Simulation summary

r²SCAN run on monoclinic Rh2Nb6Ti (C2/m) finished: mean atomic volume = 16.8 A^3/atom
r²SCAN+rVV10 run on TaAsPCl13 (Cmc21) finished: mean atomic volume = 27.7 A^3/atom
r²SCAN run on orthorhombic Zn2NiSc (Cmcm) finished: mean atomic volume = 15.1 A^3/atom
r²SCAN run on tetragonal AuTi2HfC (P4/mmm) finished: mean atomic volume = 15.5 A^3/atom
r²SCAN run on VFeIrAl (F-43m) finished: mean atomic volume = 13.0 A^3/atom
r²SCAN+rVV10 run on monoclinic SnLiCsAs2 (C2/m) finished: mean atomic volume = 30.4 A^3/atom
r²SCAN run on tetragonal Sn2GaMg (P4/mmm) finished: mean atomic volume = 23.3 A^3/atom
r²SCAN run on orthorhombic Rb2BO3H (Pnma) finished: mean atomic volume = 16.1 A^3/atom
r²SCAN+rVV10 run on triclinic C12H9ClN2O2Ru (P-1) finished: mean atomic volume = 11.0 A^3/atom
r²SCAN+rVV10 run on trigonal YLaC (P3m1) finished: mean atomic volume = 25.3 A^3/atom
r²SCAN run on monoclinic Mo3W8Ta (C2/m) finished: mean atomic volume = 16.0 A^3/atom
r²SCAN run on orthorhombic HfTb2S5 (Pnma) finished: mean atomic volume = 20.3 A^3/atom
r²SCAN+rVV10 run on rhombohedral Np3TlRb4Se8 (R-3m) finished: mean atomic volume = 32.0 A^3/atom
r²SCAN run on monoclinic Sn4Zn2Ba3 (C2/m) finished: mean atomic volume = 32.9 A^3/atom
r²SCAN run on orthorhombic AuCu4 (Immm) finished: mean atomic volume = 12.8 A^3/atom
r²SCAN run on monoclinic Au12AgPd5 (C2/m) finished: mean atomic volume = 16.7 A^3/atom